First-principles data

| Formula | Space group | Method | Remark | Enthalpy of mixing ΔH_mix from the P-3m1 end members Sr5Nb4O15 and Sr5V4O15 [meV atom⁻¹] |
|---|---|---|---|---|
| Sr5NbV3O15 | P3m1 | HSE06 | doubtful: the cell and its end members may not have kept one structure | -13.67 |